Computed values

r2SCAN run on K3GeO3(NH2) (space group P-1) finished: elastic constant C11 = 69.8 GPa, elastic constant C12 = 22.3 GPa, elastic constant C13 = 24.6 GPa, elastic constant C22 = 61.4 GPa, elastic constant C23 = 28.0 GPa, elastic constant C33 = 52.6 GPa